DFT results

PBEsol predicts that Ta₄Co₇Ag [R-3m, no. 166] has a net moment of 0.07 μB/atom. r2SCAN predicts that AgCd₂AlS₄ [C2, no. 5] has a volume of 23.2 Å³/atom. r2SCAN predicts that La₂Pt₂In [P4/mbm, no. 127] has a lowest optical phonon at the zone centre (negative if imaginary) of 37.00 cm⁻¹. r2SCAN predicts that GdY₂Ag₃In₃ [Amm2, no. 38] (biaxially strained by +1% in the (001) plane) has a density of states within about 0.2 eV of the Fermi level of 0.419 states/eV per atom, a spin polarisation near the Fermi level of -7.57 % and a largest spin moment on one atom of 6.872 μB. PET-OMAD-S (machine-learned potential) predicts that InAl₆P₆Sb [R3m, no. 160] has a shear modulus (Hill average) of 35.01 GPa, a Young's modulus (Hill average) of 90.72 GPa, an elastic constant C11 of 124.3 GPa, an elastic constant C12 of 51.59 GPa, an elastic constant C13 of 42.52 GPa and an elastic constant C33 of 144.9 GPa. PBEsol gives Rh₃Ir [P6₃/mmc, no. 194] (remark: doubtful) a density of states within about 0.2 eV of the Fermi level of 1.479 states/eV per atom. TASK gives Ca₃SeO₆ [R-3, no. 148] a hole mass (harmonic mean over directions) of 2.343 m_e. BLYP predicts that CaZn₅As₄ [P-3m1, no. 164] has a volume of 21.1 Å³/atom. r2SCAN predicts that Pd5Si [Cmmm] has a density of 10.50 g/cm³, a mean distance to the nearest neighbour of 2.523 Å, a lattice constant a of 2.922 Å, a lattice constant b of 13.48 Å, a lattice constant c of 4.498 Å and a mean distance from the Pd site to its 12 nearest neighbours of 2.811 Å. When Pd5Si (monoclinic, P21) is measured, the density is 10.76 g/cm³ (calculated from X-ray cell). HSE06 predicts that Ir₂AuCu₂₁ [P2/m, no. 10] has a calculated band gap of 0.00 eV. SevenNet-l3i5 (machine-learned potential) gives BaTiAs2 [P63/mmc] a volume of 26.0 Å³/atom. r2SCAN predicts that SiGe [P3m1, no. 156] has an elastic Debye temperature of 476.3 K. HSE06 gives V2PdCu [P4/mmm] a calculated band gap of 0.00 eV. HSE06 gives Nb₄W₂PtCu [R-3m, no. 166] a density of states within about 0.2 eV of the Fermi level of 0.814 states/eV per atom. PBEsol predicts that Cs₃H₂F [I4/mmm, no. 139] has a bulk modulus of 14 GPa. r2SCAN+D4 predicts that In₄AlN₄Sb [R3m, no. 160] (biaxially strained by +2% in the (0001) plane) has a density of states within about 0.2 eV of the Fermi level of 0.139 states/eV per atom.